DFT results

crystal, symmetry, case, theory, remark, result
lithium calcium silicide (LiCa₂Si₃), Pnnm, "structure optimized with r2SCAN, axes chosen so that b > a > c", PBEsol, -, average Fermi velocity 5.13 ×10⁵ m/s
glassy InGaZnO₄, -, "O atom (bonded to 1 In and 3 Zn at 1.94 to 2.20 Å), defect-free, melt-quenched sample 5", r²SCAN with semicore states, such values missed their lab check; a learned potential made the glass, NQCC C_Q for ¹⁷O 3.45 MHz
Si–O bond-breaking reaction of water with Si(OH)₃-OSi(OH)₃ (a cluster mimicking SiO₂) promoted by H₂PO₄⁻(aq), -, "3 additional explicit H₂O, etchant at 1 mol L⁻¹, associative reaction path", ωB97M-V/SMD//B3LYP-D4, this method missed its lab check, electronic energy of the reactant complex relative to the isolated reactants -86.3 kJ/mol; electronic energy of TS1 (Si–O bond formation and H transfer) relative to the separated reactants -12.6 kJ/mol; electronic energy change on forming the intermediate adduct from the isolated reactants -30.7 kJ/mol; electronic energy of TS2 (Si-O bond cleavage and H transfer) relative to the separated reactants -17.6 kJ/mol; ΔE_el(separated reactants → product complex) -62.6 kJ/mol
"process e⁻ + Ru(CO)₃(OH₂) → Ru(CO)₃⁻ + H₂O (DEA, gas phase)", -, -, ωB97M-V//ωB97X-D3(BJ), not checked against measurements, thermochemical threshold E_th(0 K) -0.67 eV
"MoS₂ (4 layers, stacking AbA/BaB/AbA/BaB)", -, "stacking order: bottom → top, anions: uppercase", rev-vdW-DF2, not checked against measurements, interlayer spacing between layers 1 and 2 from the bottom (nearest atomic planes) 3.041 angstrom; interlayer spacing between layers 2 and 3 from the bottom (nearest atomic planes) 3.040 angstrom; interlayer spacing between layers 3 and 4 from the bottom (nearest atomic planes) 3.041 angstrom
HF₂⁻ attack on an In(OH)₂(H₂O)-PH₂ cluster representing InP with In–P bond rupture in aqueous medium, -, "with 3 extra explicit water molecules and 1 M etchant, route where the new group first attaches to the metal", ωB97M-V/SMD//B3LYP-D4, this method missed its lab check; includes the metal's uptake of water; the metal may hold too few waters, ΔE_el(separated reactants → product complex) -70.9 kJ/mol
amorphous In-Ga-Zn oxide (In:Ga:Zn = 4:2:3), -, "O atom (bonded to 3 In and 1 Zn; to 2 In and 1 Zn without the defect; 2.94 Å from the defect) at an O vacancy holding one H (charge +1; as H on metal; the missing O was bonded to 3 In and 1 Zn; nearest metals In at 1.9 Å, Zn at 2.0 Å, In at 2.5 Å, In at 3.1 Å and Zn at 3.5 Å)", r2SCAN, "not checked against measurements; a learned potential made the glass; without the cell's charged background, about 0.2 eV higher per unit of positive charge; with the core hole its sign may differ", "initial-state contribution to the O 1s binding energy shift from the average over O atoms in the defect-free film 0.41 eV; initial-state contribution to the O 1s binding energy shift, referenced to the same atom with no defect present 0.55 eV"
amorphous In-Ga-Zn oxide (In:Ga:Zn = 3:2:1), -, "In atom (bonded to 5 O; 3.45 Å from the defect) at an O vacancy holding one H (charge -1; as H on metal; the missing O was bonded to 2 In and 2 Ga; nearest metals Ga at 2.0 Å, In at 2.1 Å, In at 2.2 Å, Ga at 2.2 Å and In at 3.5 Å)", r2SCAN, "not checked against measurements; a learned potential made the glass; metals trap two of the electrons, and in HSE06 such forms are almost never as stable as charge +1; without the cell's charged background, about 0.2 eV higher per unit of positive charge; with the core hole its sign may differ", "initial-state contribution to the In 1s binding energy shift from the average over In atoms in the defect-free film -0.53 eV; initial-state contribution to the In 1s binding energy shift, referenced to the same atom with no defect present -0.29 eV"